Calculated properties

DFT-LDA predicts that AlBNAs (space group R3m) (-2.25% biaxial strain in the (10-10) plane) has an E_strain of 15.21 meV/atom and an average in-plane stress (tensile positive) of -9.222 GPa.
PET-MAD-S 1.6 (machine-learned potential) gives WRuN2 (space group P3m1) a lowest ω_opt(Γ) (< 0 if imaginary) of -96.26 cm^-1.
DFT (PBE) predicts that Pd2Te2SeS (space group Pm) has a near-Fermi-level density of states (DOS, window half-width ≈ 0.2 eV) of 0.421 states/eV per atom.
DFT (PBEsol) gives Ga4PAs2Sb (space group P3m1) a compression modulus of 66 GPa.
r2SCAN meta-GGA gives CoPtNi2Si4 (space group Pm) (+2.4% biaxial strain in the (001) plane) an average volume per atom of 13 Å³/atom.
r2SCAN meta-GGA predicts that GeSi7C8 (space group P3m1) has a lattice parameter along the a axis of 3.095 Å, a c-axis length of 20.29 Å, a D_calc of 3.604 g/cm^3 and an avg. NN distance rNN of 1.891 Å.
PBE+D3(BJ) gives Zn3SSe2 (space group P3m1) (-0.5% uniaxial strain along [1-100]) a CBM effective mass of 0.13 mₑ.
r2SCAN meta-GGA gives Cu5In4Sn (space group Cm) a computed bandgap energy of 0.0 eV.
DFT (PBEsol) gives In5AlN6 (space group Cm) a mean distance d_avg of the 4 nearest atoms from the In site of 2.151 Å.
DFT-LDA predicts that NaLaTi2O6 (sodium lanthanum titanate) (space group Pmm2) (at 10 GPa) has a computed bandgap energy of 2.0 eV.
DFT (PBE) predicts that Ba2RuNbO6 (space group P4/mmm) has an E_f of -2.4 eV atom⁻¹.
r2SCAN meta-GGA gives MgCdIn4Te8 (space group F-43m) an E_f of -0.5 eV atom⁻¹.
rev-vdW-DF2 predicts that TiSi5N8 (space group I-4) (remark: doubtful: it includes the strain energy of another functional's geometry) has an E_f of -1.1 eV atom⁻¹.
bond-order (force field) predicts that CdZnTe2 (space group P3m1) (+1.5% biaxial strain in the (0001) plane, other dimensions held) has an E_strain of 4.751 meV/atom and an average in-plane stress (tensile positive) of 1.549 GPa.
rVV10 predicts that CuZnO2 (space group P3m1) (on the lattice of CdZnO2) (remark: doubtful: a control may not isolate what it is meant to, or may not be quite as described) has a near-Fermi-level density of states (DOS, window half-width ≈ 0.4 eV) of 0.421 states/eV per atom, a spin polarization P close to the Fermi level of -16.40 % and a highest spin moment of any atom of 0.659 Bohr magnetons.
PBE0 gives Ga3PAs2 (space group P3m1) (on the lattice of In3PAs2) (remark: doubtful: the run may have ended in a false, metastable or unconverged electronic or spin state) a computed bandgap energy of 0.0 eV.
DFT (PBEsol) gives Ba2SrHf3O9 (space group P4/mmm) an E_f of -3.5 eV atom⁻¹.
HSE06 hybrid DFT gives a 2D form of Li3AlGa2S6 a computed bandgap energy of 3.9 eV.
SCAN predicts that SnSi3C2Ge2 (space group P3m1) (remark: doubtful: it includes the strain energy of another functional's geometry) has an E_f of 0.4 eV atom⁻¹.
DFT (PBE) predicts that Ni3PSn2Cl (space group R3m) (-2% uniaxial strain along [11-20]) has a near-Fermi-level density of states (DOS, window half-width ≈ 0.2 eV) of 0.491 states/eV per atom, an E_strain of 1.745 meV/atom and a σ (uniaxial, tension positive) of -1.628 GPa.
TPSS gives Hf2TaNbN4 (space group P3m1) (P3m1 order with 10% unlike pairs) a near-Fermi-level density of states (DOS, window half-width ≈ 0.4 eV) of 0.298 states/eV per atom.
r²SCAN+rVV10 predicts that SnSi5 (space group P21/m) (-1% biaxial strain in the (001) plane) (remark: doubtful: the gap is so narrow that the bands may be inverted) has a mh* (harmonic average over directions) of 0.246 mₑ.
DFT (PBE) gives a sheet of SnSSe an average in-plane Young's modulus of the sheet of 60.65 N/m.
r2SCAN meta-GGA gives CsKPtCl3Br3 (space group R3m) an average volume per atom of 31 Å³/atom.